a shorted capacitor of polar (Pca21) Hf0.5Zr0.5O2 (001) between Mo(110) electrodes (8 cation planes thick, ordered alloy, bcc Mo strained to fit the film, abrupt single-domain model, polarization counted from cubic fluorite, polarized from bottom to top, with one added H atom between cation planes 2 and 3 from the bottom, one per 79 Å², neutral cell) was studied in LDA on r²SCAN+rVV10 geometries (remark: not checked against measurements), where its defect formation energy of the additional H, from H₂ at 0 K, without corrections equals 0.81 eV.